DFT results

RPBE//r²SCAN+rVV10 run on 2×1 reconstruction of the clean Si(001) surface, reaction SiCl4(g) → SiCl3* + Cl* (dissociative adsorption; the two halves go to the two atoms of one dimer) at whichever two nearby dimer atoms give the lowest path (bare Si and bare Si), lateral cell area of 2.36 nm² (remark: r2SCAN+rVV10 missed its lab check on barriers) finished: activation energy from the adsorbed state = 0.32 eV, transition-state energy relative to the separated reactants = 0.57 eV, reverse activation barrier Ea(rev) = 2.18 eV, ΔE‡_overall, largest rise from any state to a subsequent one = 0.57 eV
RPBE//r²SCAN+rVV10 run on α-cristobalite SiO2(101) with 4.9 single silanols per nm², etch step (*O)2SnF2 + H2O(g) → (*O)SnF2(OH) + *OH (H2O breaking the Sn-O back bond; once the site has reacted with 1 HF; Sn in place of the reacting Si atom; the site also has a dative bond to *OH), 1.63 nm² cell (remark: r2SCAN+rVV10 missed its lab check on barriers; the saddle covers only part of the step) finished: activation energy from the adsorbed state = 1.37 eV, transition-state energy relative to the separated reactants = 0.93 eV, backward barrier = 0.97 eV